First-principles data

A surface Hf atom (bonded to 6 O, and to Cl of the adsorbate; 1.1 Å below the adsorbate-free surface's top heavy atom) beside reacted HCl (split into Cl (on Hf) and H (on O)) on OH-terminated m-HfO$_2$(001) (7.6 bridging OH nm⁻²) (surface coverage 0.95 nm⁻²) was studied in PBEsol ΔSCF on r2SCAN+rVV10 geometries (remark: its lab check passed, but had no case like this; its calibration, in a metal, may not carry over; other products may be lower; less sure for a transition metal in a compound), where its BE(Hf 4f7/2) relative to E$_{vac}$ of the surface prior to adsorption (single-line experimental calibration) equals 21.42 eV.